Calculations on the initial uptake of bis(cyclopentadienyl)dihydridomolybdenum after the inhibitor acetic acid (100 Pa; a layer with a one-molecule gap in each cell wherever it stays) on TiN(100) (bare) versus OH-terminated a-Al2O3 at 7.2 per nm² (partial pressure of the precursor: 10 Pa) with transition-state theory on optB88-vdW//r2SCAN+rVV10 (no better than guessing on published processes) (remark: r2SCAN+rVV10 missed its lab check on sticking probabilities; first steps on ideal surfaces, not a film's selectivity; one patch of a glass that a learned potential made; the limits are for a further step that takes 1 s or no time; the slab has a lower form; this approach missed its lab check on selectivity; uptake on Al2O3 is rough; uptake on TiN(100) is rough) yield a lower bound on log₁₀(r_TiN(100)/r_Al2O3) at 150 °C of -14.5, a lower bound on log₁₀(r_TiN(100)/r_Al2O3) at 250 °C of -14.2, a lower bound on log₁₀(r_TiN(100)/r_Al2O3) at 350 °C of -14.0, an upper limit of the base-10 logarithm of the uptake rate on TiN(100) relative to Al2O3 at 150 °C of 27.8, an upper limit of the base-10 logarithm of the uptake rate on TiN(100) relative to Al2O3 at 250 °C of -0.5 and an upper limit of the base-10 logarithm of the uptake rate on TiN(100) relative to Al2O3 at 350 °C of 1.7.